Simulation summary

amorphous SiBCN network in which 8% of the atoms are hydrogen (simulation cell Si₂₈B₂₄N₅₄C₈H₁₀), reaction B-N + HBr → B-Br + H-N of one molecule with one B-N bond, one typical site, d(B–N) = 1.44 Å, attacked B bound to 2 N + 1 C, leaving N to 2 B + 1 Si, ∠(attacked–leaving–neighbor) = 98°, 129° by r2SCAN+rVV10 (remark: this method missed its lab check on reaction energies; the glass is a bond-switching model; this glass's gap and easiest reactions may be those of defects; the attacked bond doesn't fully break) => reaction energy (from the free gas and the empty glass, negative if favourable) 0.50 eV
Rh(PF₃)₂* dissociating into Rh(PF₃)* and PF₃* on Si-terminated RhSi (MnP type) (011) (indexed with b < a < c) precovered with 12.6 Si per square nanometre, lateral cell area: 1.58 nm² by RPBE//rev-vdW-DF2 (remark: this method puts whole depositions too far uphill; the search may have missed a lower arrangement of the layer) => reaction energy (each species adsorbed separately) 0.02 eV
reaction Ni(EtCp)2* → Ni(EtCp)* + (EtCp)* on Al-terminated NiAl(100) by RPBE//rev-vdW-DF2 (remark: this method puts whole depositions too far uphill) => reaction energy (each species adsorbed separately) -3.25 eV
adsorbate-free MgO(100), etch step SF4(g) → F (on 1 Mg) + SF3 (on 2 Mg and 1 O), with the surface's Mg-O parted (SF4 breaking its S-F bond), 1.41 nm² slab model by r2SCAN+rVV10 (remark: not checked against measurements) => reaction energy (from the separated reactants to the product) -0.98 eV
GeSe₂ with an amorphous structure, reaction Ge-Se + HF → Ge-F + H-Se of one molecule with one Ge-Se bond, for one 2.56 Å Ge–Se bond chosen for its low-energy transition state, attacked Ge coordinated by 2 Se, leaving Se by 2 Ge, Ge–Se–Ge angle 111° by r2SCAN on r2SCAN+rVV10 geometries (remark: the same calculation in r2SCAN+rVV10 missed its lab check on reaction energies; a learned potential made the glass) => reaction energy (from the free gas and the empty glass, negative if favourable) -0.11 eV
decomposition of CH₃CH₂OH* into CH₃CHOH* and H* over Rh(111) with MeCp preadsorbed at 1.9 × 10¹⁴ cm⁻², lateral cell area: 1.57 nm² by optB88-vdW//rev-vdW-DF2 (remark: not checked against measurements) => reaction energy (each species adsorbed separately) 0.00 eV
CH₃CH₂OH(ad) → CH₂CH₂OH(ad) + H(ad) on Cp/Mo(110) (Cp precoverage 2.3 × 10¹⁴ cm⁻²), lateral cell area: 1.75 nm² by RPBE//rev-vdW-DF2 (remark: not checked against measurements) => reaction energy (each species adsorbed separately) 0.05 eV
reaction Hf(CH3O)(MeCp)2* → Hf(CH3O)(MeCp)* + (MeCp)* on Hf/N-terminated HfN(100) by rev-vdW-DF2 (remark: this method puts whole depositions too far uphill) => reaction energy (each species adsorbed separately) -0.50 eV
splitting of CHCHCHCHCH* into CHCHCHCH* and CH* on the Ni₂Al₃(101̄1) surface with aluminum as the outermost layer by RPBE//rev-vdW-DF2 (remark: not checked against measurements) => reaction energy (each species adsorbed separately) -0.71 eV
surface decomposition of SiCl₂F* to SiClF* + Cl* on the Si termination of Mo₅Si₃(110) by RPBE//rev-vdW-DF2 (remark: not checked against measurements) => reaction energy (each species adsorbed separately) -0.71 eV
hydrogen transfer from adsorbed SiHI₂ to the Si-terminated HfSi(210) surface (b < c < a setting) to form adsorbed SiI₂ by optB88-vdW//rev-vdW-DF2 (remark: not checked against measurements; an adsorbate has partly split) => reaction energy (each species adsorbed separately) 0.16 eV
Ta(CH₃O)₄N* decomposition to Ta(CH₃O)₃N* and CH₃O* over the N-terminated (101̄1) facet of epsilon-TaN by RPBE//rev-vdW-DF2 (remark: this method puts whole depositions too far uphill) => reaction energy (each species adsorbed separately) -1.08 eV
CH₃CHCH₃(ads) → CH₃CCH₃(ads) + H(ads) on Al/Cu-terminated η2-CuAl(001) in the b < c < a axis setting by RPBE//rev-vdW-DF2 (remark: not checked against measurements) => reaction energy (each species adsorbed separately) 0.75 eV
amorphous La2O3, reaction La-O + H2 → La-H + H-O of one molecule with one La-O bond, mean over 3 typical bonds by PBE0-D3(BJ) on r2SCAN+rVV10 geometries (remark: the same calculation in r2SCAN+rVV10 missed its lab check on reaction energies; a learned potential made the glass; the search is unsure in glasses with a metal; many such bonds gave no path; at some sites the attacked bond doesn't fully break; the product is barely a minimum; at some sites it includes a lasting rearrangement of the glass) => reaction energy (from the free gas and the empty glass, negative if favourable) 0.36 eV
surface reaction NH₃* + I* ⟶ NH₂* + HI* on the Si/Ti-terminated Ti₅Si₃(0001) slab by r2SCAN+rVV10//rev-vdW-DF2 (remark: not checked against measurements; run without spin, with rev-vdW-DF2's change with spin added; the program warned about an electronic state) => reaction energy (each species adsorbed separately) 1.95 eV
Si(100)-(2×1), with one H on each dimer atom, etch step F2(g) → F (on the site's neighbour Si) + F (on the site's own Si), with the surface's Si-Si parted (the first reaction of F2 near the Si-Si dimer bond of (*Si)2(*SiH)SiH; doped with As; As in place of a subsurface Si, two bonds from the site), 1.18 nm² cell by r2SCAN+rVV10 (remark: not checked against measurements; a state is metallic, and so sensitive to the k-mesh; for very heavy doping, and the dopant's effect is uncertain by about 0.1 eV) => reaction energy (from the separated reactants to the product) -6.82 eV
fragmentation of adsorbed CH₃C(CH₃)CH₃ into adsorbed CH₃C(CH₂)CH₃ and one hydrogen adatom on the Si-terminated (112) face of tetragonal WSi₂ with silicon predeposited at an areal density of 14.5 atoms/nm², lateral cell area: 1.24 nm² by r2SCAN+rVV10//rev-vdW-DF2 (remark: not checked against measurements; the surface itself rearranges; the layer rearranges into a lower form than its reference; an adsorbed state may be short-lived; the search may have missed a lower arrangement of the layer) => reaction energy (each species adsorbed separately) -0.54 eV
Ge(111) with one H bonded to every outermost Ge atom, etch step (*Ge)Si(OH)3 + H(g) → *Ge• + SiH(OH)3(g) (H• breaking the last Si-Ge back bond, from the Si side), A = 1.25 nm² per surface cell by r2SCAN+rVV10 (remark: not checked against measurements) => reaction energy (from the separated reactants to the separated products) -1.13 eV, reaction energy (from the separated reactants to the adsorbed products, before desorption) -1.38 eV, desorption energy of the gaseous product 0.25 eV
elementary step Al(Me-AMD)Cl* → Al(Me-AMD)* + Cl* over the Al–Ru-terminated (110) surface of RuAl, Me-amd: N,N'-dimethylacetamidinate by rev-vdW-DF2 (remark: this method puts whole depositions too far uphill) => reaction energy (each species adsorbed separately) 0.12 eV
decomposition of SiHI₂* to SiI₂* + H* over silicon-terminated Mo₃Si(110) with preadsorbed chlorine (4.4 atoms/nm²), lateral cell area: 1.35 nm² by RPBE//rev-vdW-DF2 (remark: not checked against measurements; the layer rearranges into a higher form than its reference, and a lower one may exist) => reaction energy (each species adsorbed separately) 0.15 eV
surface reaction SiCl₄* → SiCl₃* + Cl* over IrSi(011), Si-terminated, axes b < a < c, with a preadsorbed P density of 10.2 per nm², lateral cell area: 1.57 nm² by r2SCAN+rVV10//rev-vdW-DF2 (remark: not checked against measurements; the surface itself rearranges; the layer rearranges into a higher form than its reference, and a lower one may exist; an adsorbed state may be short-lived) => reaction energy (each species adsorbed separately) 0.24 eV
OSG (SiCOH) with a Si-CH₂-Si to Si-O-Si ratio of 1:3 (Si₃₂C₁₆O₄₈H₃₂ cell), reaction Si-C + HBr → Si-Br + H-C of one molecule with one Si-C bond, search over bonds of this kind, lowest result by PBE0-D3(BJ) on r2SCAN+rVV10 geometries (remark: the same calculation in r2SCAN+rVV10 missed its lab check on reaction energies; the glass is a bond-switching model) => reaction energy (from the free gas and the empty glass, negative if favourable) -1.20 eV
the reaction Ir(C2H4)2(acac)* → Ir(C2H4)(acac)* + C2H4* on Ir(100), acac: acetylacetonate by rev-vdW-DF2 (remark: this method puts whole depositions too far uphill) => reaction energy (each species adsorbed separately) -1.24 eV
the reaction SiF2* → SiF* + F* on Mo/Si-terminated tetragonal MoSi2(110) by rev-vdW-DF2 (remark: not checked against measurements) => reaction energy (each species adsorbed separately) 0.43 eV
reaction Ti(cyclo[CCHCHCHCH])(Cp)* → Ti(Cp)* + cyclo[CCHCHCHCH]* on Si/Ti-terminated C54-TiSi2(131) (axes a < b < c) by rev-vdW-DF2 (remark: this method puts whole depositions too far uphill; an adsorbate's ring lies on the surface, and has nearly left its metal) => reaction energy (each species adsorbed separately) -0.05 eV
amorphous Zn2SiO4, reaction Si-O + H2 → Si-H + H-O of one molecule with one Si-O bond, at one 1.62 Å bond picked for a low transition state, with the attacked Si bonded to 4 O, and the leaving O to 1 Si and 2 Zn at angles of 120° and 141° to the bond by PBE0-D3(BJ) on r2SCAN+rVV10 geometries (remark: the same calculation in r2SCAN+rVV10 missed its lab check on reaction energies; a learned potential made the glass; other bonds change too; the search is unsure in glasses with a metal; reducing the cations instead may be far more favourable; the attacked bond doesn't fully break) => reaction energy (from the free gas and the empty glass, negative if favourable) 0.84 eV
dissociation of adsorbed Zr(CH₃O)(CH₃) into adsorbed Zr(CH₃O) and CH₃ on the Al-terminated (110) surface of D0₂₃ ZrAl₃ by RPBE//rev-vdW-DF2 (remark: this method puts whole depositions too far uphill) => reaction energy (each species adsorbed separately) 0.06 eV
Al₂SiO₅ with an amorphous structure, reaction Si-O + HCl → Si-Cl + H-O of one molecule with one Si-O bond, Si–O scission at a site chosen as representative, 1.59 Å bond, target Si bound to 4 O, leaving-group O shared by 1 Si and 1 Al with a bridging angle of 143° by r2SCAN on r2SCAN+rVV10 geometries (remark: the same calculation in r2SCAN+rVV10 missed its lab check on reaction energies; a learned potential made the glass; the search is unsure in glasses with a metal; the molecule splits at another bond first) => reaction energy (from the free gas and the empty glass, negative if favourable) 1.73 eV
conversion of adsorbed HCOOH to adsorbed COOH plus adsorbed hydrogen on Ru(0001) covered beforehand by 1.3 DMBD per nm², 1.59 nm² cell, dmbd: 2,3-dimethylbutadiene by rev-vdW-DF2 (remark: not checked against measurements) => reaction energy (each species adsorbed separately) -0.95 eV
SiHCl₃* → SiCl₃* + H* over Ni-terminated δ-Ni₂Si(100) (axes b < a < c) in the presence of 13.4 Si per nm², lateral cell area: 1.05 nm² by rev-vdW-DF2 (remark: not checked against measurements; the surface itself rearranges) => reaction energy (each species adsorbed separately) -1.30 eV
clean AlN(101̄0) surface, reaction Zn(C2H5)2(g) → ZnC2H5* + C2H5* (dissociative adsorption; ZnC2H5 goes to the N atom and C2H5 to the Al atom) at two bonded surface atoms (bare Al and bare N), lateral cell size 1.23 nm² by rev-vdW-DF2//r2SCAN+rVV10 (remark: not checked against measurements) => reaction energy (from the separated reactants to the product) -2.48 eV
SiHI₃* scission to SiI₃* + H* on Si-terminated ZrSi₂ (021) (axis convention c < a < b) by RPBE//rev-vdW-DF2 (remark: not checked against measurements) => reaction energy (each species adsorbed separately) -1.31 eV